First-principles data

Crystal & Space group & System & Functional & Remark & Result \\
\hline
amorphous indium-gallium oxide (1:5 In:Ga) & - & Ga atom (neighbours O at 1.85, 1.85, 1.85 and 1.90 Å; nearest metal In at 2.95 Å; 2.27 Å from the defect) at an O vacancy with one H 3.9 Å away (charge 0; as H on metal; the missing O was bonded to 1 In and 2 Ga; the metals nearest to the vacant site are Ga at 1.8 Å, In at 1.8 Å, Ga at 2.3 Å, In at 3.3 Å and Ga at 3.5 Å) & HSE06 on r2SCAN geometries & not checked against measurements; a learned potential made the glass; this method's Ga and In couplings were 30 to 70% too small in two measured radicals; the isotropic part lacks core polarization; this form is never the stable one in HSE06 & A_iso(⁶⁹Ga) -24.9 MHz; smallest-magnitude principal value of the ⁶⁹Ga hyperfine tensor -20.0 MHz; intermediate-magnitude principal value of the ⁶⁹Ga hyperfine tensor -27.0 MHz; gallium-69 principal hyperfine parameter A of largest magnitude -27.5 MHz \\
initially clean rutile TiO₂(110) with 3.5 adsorbed HBr molecules per nm² & - & reaction HBr(g) → HBr(surface, split or whole), periodic surface cell, 1.15 nm² in area & RPBE//r2SCAN+rVV10 & not checked against measurements; a rebuilt layer, which a real surface needn't reach; sensitive to the slab's thickness & mean ΔE_rxn from 2.6 nm⁻² up to this coverage -0.25 eV \\
Zn in place of one Si atom 3.4 Å below the Si/Ti-terminated TiSi(210) surface & - & axes b < c < a & RPBE on rescaled rev-vdW-DF2 geometries & the same calculation in rev-vdW-DF2 missed its lab check on pure metals & ΔE_sub (Zn from Zn(s), Si to Si(s)) 1.29 eV; energy of the impurity at this site relative to the same kind of site 5.0 Å deep (negative means more stable here) 0.09 eV \\
BaTiO₃ (perovskite, 8 f.u. cell, 1 La in place of Ba, 1 Sc in place of Ti) & - & one special quasirandom structure, stress-free & DFT-LDA & not checked against measurements & formation energy relative to 0.875 perovskite BaTiO₃ + 0.125 perovskite LaScO₃ -3.2 meV per formula unit \\
pristine TiN(100) & - & ordered monolayer of the carboxylic acid C19H38O2 (R-COOH → RCOO* + ½ H2, R = octadecyl) & BEEF-vdW on rev-vdW-DF2 geometries & this kind of calculation missed its lab check & optimal packing density among 3.2, 3.74 and 4.48 (lowest energy per molecule) 4.48 molecules/nm² \\
HCHO(ads) → HCO(ads) + H(ads) on Ru(0001) at a CH₂CHCH₂ precoverage of 2.9 nm⁻² & - & slab area 1.02 × 10⁻¹⁴ cm² per cell & r2SCAN+rVV10//rev-vdW-DF2 & the same calculation in rev-vdW-DF2 missed its lab check on clean surfaces' barriers; an adsorbed state may be short-lived & reverse reaction barrier with respect to separately adsorbed products 0.56 eV \\
α-quartz SiO2 & P3221 & P on Si's site next to S on O's site, charge 0, spin 1/2, about C1 symmetry, nucleus: O with 1 P at 1.63 Å and 1 Si at 1.64 Å, 1.63 Å from the atom with the most spin & r2SCAN on HSE06 geometries & this charge is never the stable one; in a test radical the isotropic part was over 25% off the all-electron value & isotropic part of the ¹⁷O hyperfine tensor -98.2 MHz; ¹⁷O dipolar hyperfine coupling T (A∥ = a_iso + 2T) -26.7 MHz \\
clean W(110) & - & band of the bend of CH bonded to two C and Ru (mixed with the C-C stretch of CH bonded to two C and Ru; the highest in wavenumber of 6 such; 2 modes per cell) at the reacting site after the step RuCp2 → Ru(C5H5)* + C5H5*, computational cell 1.1 nm² in area & r2SCAN+rVV10 & not checked against measurements; the product may have lower forms & integrated IR absorption intensity per cell, polarised along the surface normal 0.0 km/mol \\